compound; case; theory; remark; result
InAs (F-43m) with P on 6.25% of the As sites (1.1×10²¹ cm⁻³); periodic array of neutral dopants, at the undoped r2SCAN+rVV10 lattice, no spin-orbit coupling; HSE06 on r2SCAN geometries; not checked against measurements; impurity potential seen by electrons 1.19 eV from EC at a crystal momentum transfer of 1.03 Å⁻¹ (rms matrix element × V_cell) 2 eV Å³
bulk ZnO (P63mc) in which silicon occupies 2.78% of the zinc positions (impurity density 1.2×10²¹ cm⁻³); periodic dopants in charge state q = 0, undoped lattice parameters from r2SCAN, w/o SOC; LAK on r2SCAN geometries; not checked against measurements; impurity potential seen by electrons 1.05 eV from EC at a crystal momentum transfer of 0.60 Å⁻¹ (rms matrix element × V_cell) 35 eV Å³
3C-SiC (F-43m) with Sn on 1.56% of the C sites (7.6×10²⁰ cm⁻³); periodic array of neutral dopants, at the undoped r2SCAN lattice, no spin-orbit coupling; LAK on r2SCAN geometries; not checked against measurements; impurity potential seen by electrons 0.00 eV from EC at a crystal momentum transfer of 1.44 Å⁻¹ (rms matrix element × V_cell) 120 eV Å³
heavily doped InGaZnO4 (R3m) in which 3.1×10²¹ tungsten atoms per cm³ replace 25% of the indium atoms; ordered uncharged dopants in a crystal with separate gallium and zinc layers, r2SCAN-optimized lattice of the undoped material, spin-orbit effects ignored; LAK on r2SCAN geometries; "not checked against measurements; dopant states pin the Fermi level, so the carrier count is an estimate"; impurity potential seen by electrons 2.69 eV from EC at a crystal momentum transfer of 1.12 Å⁻¹ (rms matrix element × V_cell) 17 eV Å³
InP (F-43m) with 6.25% of the P atoms replaced by S (1.2×10²¹ cm⁻³); periodically repeated neutral impurity, at the pure host's r2SCAN+rVV10 lattice constants, SOC not included; r2SCAN; not checked against measurements; impurity potential seen by electrons 0.81 eV from EC at a crystal momentum transfer of 1.07 Å⁻¹ (rms matrix element × V_cell) 55 eV Å³
heavily doped InGaZnO4 (R3m) in which 3.1×10²¹ hafnium atoms per cm³ replace 25% of the gallium atoms; ordered uncharged dopants in a crystal with separate gallium and zinc layers, r2SCAN-optimized lattice of the undoped material, spin-orbit effects ignored; r2SCAN; not checked against measurements; impurity potential seen by electrons 2.69 eV from EC at a crystal momentum transfer of 1.12 Å⁻¹ (rms matrix element × V_cell) 58 eV Å³
Si3Ge (P-4m2) with Te on 2.08% of the Si sites (7.5×10²⁰ cm⁻³); ordered alloy, periodic array of neutral dopants, site beside 2 Si and 2 Ge, at the undoped r2SCAN lattice, site symmetry mm2, no spin-orbit coupling; HSE06 on r2SCAN geometries; "not checked against measurements; another form is close in energy, and other methods may prefer it"; impurity potential seen by electrons 0.21 eV from EC at a crystal momentum transfer of 0.57 Å⁻¹ (rms matrix element × V_cell) 31 eV Å³
antimony-doped In2O3 (Ia-3) containing 9.5×10²⁰ cm⁻³ of substitutional Sb_In (3.12% of that sublattice); dopants: neutral and periodic, site neighbors: 6 O, lattice: undoped r2SCAN, site symmetry: -3, SOC: off; LAK on r2SCAN geometries; "not checked against measurements; another form is close in energy, and other methods may prefer it"; impurity potential seen by electrons 1.21 eV from EC at a crystal momentum transfer of 0.62 Å⁻¹ (rms matrix element × V_cell) 160 eV Å³
bulk ZnO (P63mc) in which zirconium occupies 2.78% of the zinc positions (impurity density 1.2×10²¹ cm⁻³); periodic dopants in charge state q = 0, undoped lattice parameters from r2SCAN, w/o SOC; r2SCAN; not checked against measurements; impurity potential seen by electrons 1.05 eV from EC at a crystal momentum transfer of 0.60 Å⁻¹ (rms matrix element × V_cell) 19 eV Å³
Si3Ge (P-4m2) with Bi on 12.5% of the Ge sites (1.5×10²¹ cm⁻³); ordered alloy, periodic array of neutral dopants, at the undoped r2SCAN lattice, no spin-orbit coupling; TASK on r2SCAN geometries; not checked against measurements; impurity potential seen by electrons 0.20 eV from EC at a crystal momentum transfer of 1.14 Å⁻¹ (rms matrix element × V_cell) 140 eV Å³
As-doped 3C-SiC (F-43m) with 3.7% of the C sites substituted (1.8×10²¹ cm⁻³); periodic dopants in charge state q = 0, undoped lattice parameters from r2SCAN, w/o SOC; r2SCAN; not checked against measurements; impurity potential seen by electrons 0.89 eV from EC at a crystal momentum transfer of 0.96 Å⁻¹ (rms matrix element × V_cell) 71 eV Å³
β-Ga2O3:H (C2/m, [H] = 9.5×10²⁰ cm⁻³, on 1.67% of O sites); periodic supercell, dopant charge state q = 0, site next to 3 Ga (1 on tetrahedral sites), undoped r2SCAN cell parameters, site point group m, SOC not included; TASK on r2SCAN geometries; "not checked against measurements; another form is close in energy, and other methods may prefer it"; impurity potential seen by electrons 1.19 eV from EC at a crystal momentum transfer of 0.67 Å⁻¹ (rms matrix element × V_cell) 93 eV Å³